| compound | symmetry | theory | remark | ΔHf [eV atom⁻¹] | lab value |
|---|---|---|---|---|---|
| C15 Al2Ca | - | PET-OMAD-S (machine-learned potential) | - | -0.34 | formation enthalpy = -100 kJ/mol |
| Sn2Au3Pd3 | #38 | WC | doubtful: it includes the strain energy of another functional's geometry | -0.28 | - |